Compound & Space group & Functional & Volume magnetization μ0M [T] & Spin polarization of the density of states at the Fermi level [%] \\
\hline
MnPd3 & P63/mmc & r2SCAN meta-GGA & 0.98 & -68 \\